First-principles data

Calculations on La2RhPt6B (R-3m) with r²SCAN yield a nearest neighbours (Pt–B) of 2.09 Å, a nearest neighbours (Rh–Pt) of 2.66 Å and a nearest neighbours (La–Pt) of 3.10 Å. Calculations on PrPt4In (F-43m) with r²SCAN yield an energy of formation of -0.86 eV per atom.